Simulation summary

We ran DFT-PBEsol on Zr<sub>3</sub>Co<sub>8</sub>In intermetallic (P3m1) and found that its elastic modulus C<sub>13</sub> is 121.7 GPa, its elastic modulus C<sub>33</sub> is 299.4 GPa, its elastic modulus C<sub>44</sub> is 67.92 GPa, its largest single-site spin moment (m<sub>max</sub>) is 0.763 Bohr magnetons and its Poisson's ratio (Voigt–Reuss–Hill average) is 0.319.

When RhAl3S6 (R-3) is calculated with DFT-PBEsol, the elastic modulus C<sub>13</sub> is 51.44 GPa, the elastic modulus C<sub>33</sub> is 119.5 GPa, the elastic modulus C<sub>44</sub> is 50.12 GPa, the Poisson's ratio (Voigt–Reuss–Hill average) is 0.246, the polycrystalline longitudinal elastic wave velocity v<sub>l</sub> is 6.440 km s⁻¹ and the S-wave velocity of the polycrystalline material is 3.738 km s⁻¹.

When magnesium silver indium selenide (Mg<sub>2</sub>AgInSe<sub>4</sub>) (I-42m) is calculated with DFT-PBEsol, the elastic modulus C<sub>13</sub> is 44.06 GPa, the elastic modulus C<sub>33</sub> is 58.07 GPa, the elastic modulus C<sub>44</sub> is 20.28 GPa and the Poisson's ratio (Voigt–Reuss–Hill average) is 0.370.

When FeCo<sub>7</sub> intermetallic (P-6m2) is calculated with DFT-PBEsol, the elastic modulus C<sub>13</sub> is 115.5 GPa, the elastic modulus C<sub>33</sub> is 430.3 GPa, the elastic modulus C<sub>44</sub> is 77.97 GPa, the largest single-site spin moment (m<sub>max</sub>) is 2.156 Bohr magnetons, the Poisson's ratio (Voigt–Reuss–Hill average) is 0.315 and the polycrystalline longitudinal elastic wave velocity v<sub>l</sub> is 6.176 km s⁻¹.

We ran DFT-r2SCAN on Mn5Te6 (R-3) (remark: doubtful: it relaxed to a cell whose proportions differ from the given one's by over 8%) and found that its elastic modulus C<sub>13</sub> is 37.52 GPa, its elastic modulus C<sub>33</sub> is 71.20 GPa, its elastic modulus C<sub>44</sub> is 13.85 GPa, its frequency of the highest optical mode at Γ in the computed cell is 191.4 cm^-1, its largest single-site spin moment (m<sub>max</sub>) is 4.507 Bohr magnetons and its Poisson's ratio (Voigt–Reuss–Hill average) is 0.349.

We ran DFT-PBEsol on scandium indium aluminum nitride (Sc<sub>2</sub>In<sub>3</sub>AlN<sub>6</sub>) (P31m) and found that its elastic modulus C<sub>13</sub> is 105.6 GPa, its elastic modulus C<sub>33</sub> is 206.1 GPa, its elastic modulus C<sub>44</sub> is 53.97 GPa, its median energy of optical transitions is 5.597 eV and its Poisson's ratio (Voigt–Reuss–Hill average) is 0.336.

When CoPt<sub>8</sub> intermetallic (I4/mmm) is calculated with DFT-r2SCAN, the elastic modulus C<sub>13</sub> is 220.5 GPa, the elastic modulus C<sub>33</sub> is 337.8 GPa, the elastic modulus C<sub>44</sub> is 109.3 GPa, the largest single-site spin moment (m<sub>max</sub>) is 2.344 Bohr magnetons, the Poisson's ratio (Voigt–Reuss–Hill average) is 0.351 and the polycrystalline longitudinal elastic wave velocity v<sub>l</sub> is 4.325 km s⁻¹.

When NaLi2AcP2 (P-3m1) is calculated with DFT-PBEsol, the elastic modulus C<sub>13</sub> is 25.92 GPa, the elastic modulus C<sub>33</sub> is 94.90 GPa, the elastic modulus C<sub>44</sub> is 46.51 GPa and the Poisson's ratio (Voigt–Reuss–Hill average) is 0.184.

We ran DFT-PBEsol on Pd<sub>2</sub>AgGa intermetallic (P4/mmm) and found that its elastic modulus C<sub>13</sub> is 141.6 GPa, its elastic modulus C<sub>33</sub> is 188.7 GPa, its elastic modulus C<sub>44</sub> is 75.51 GPa, its Poisson's ratio (Voigt–Reuss–Hill average) is 0.355, its polycrystalline longitudinal elastic wave velocity v<sub>l</sub> is 4.549 km s⁻¹ and its S-wave velocity of the polycrystalline material is 2.157 km s⁻¹.

We ran DFT-PBEsol on TiSi<sub>3</sub>C<sub>4</sub> (P3m1) and found that its elastic modulus C<sub>13</sub> is 87.18 GPa, its elastic modulus C<sub>33</sub> is 453.7 GPa, its elastic modulus C<sub>44</sub> is 44.66 GPa and its Poisson's ratio (Voigt–Reuss–Hill average) is 0.297.

When Co3CuAl2 (P3m1) is calculated with DFT-PBEsol, the elastic modulus C<sub>13</sub> is 65.20 GPa, the elastic modulus C<sub>33</sub> is 298.5 GPa, the elastic modulus C<sub>44</sub> is 67.39 GPa, the largest single-site spin moment (m<sub>max</sub>) is 1.242 Bohr magnetons, the Poisson's ratio (Voigt–Reuss–Hill average) is 0.297 and the polycrystalline longitudinal elastic wave velocity v<sub>l</sub> is 5.930 km s⁻¹.

We ran DFT-PBEsol on Ga7P3As4 (R3m) and found that its elastic modulus C<sub>13</sub> is 35.56 GPa, its elastic modulus C<sub>33</sub> is 156.3 GPa, its elastic modulus C<sub>44</sub> is 41.71 GPa, its Poisson's ratio (Voigt–Reuss–Hill average) is 0.242 and its H<sub>V</sub> (empirical estimate) is 7.120 GPa.